Calculations on the (100) surface of intermetallic Mn3Ga in Pm-3m, no. 221 with r²SCAN yield a surface energy of 1.6 J/m².